formula & symmetry & system & theory & electric quadrupole splitting at the iridium nucleus [mm/s] & electric field gradient V$_{zz}$ at Ir [×10²¹ V/m²] & asymmetry parameter of the electric field gradient at Ir \\
\hline
Sr$_2$Ir$_3$O$_9$ & I23 & 193Ir Mössbauer spectrum & r2SCAN & -4.85 & -28.4 & 0.82 \\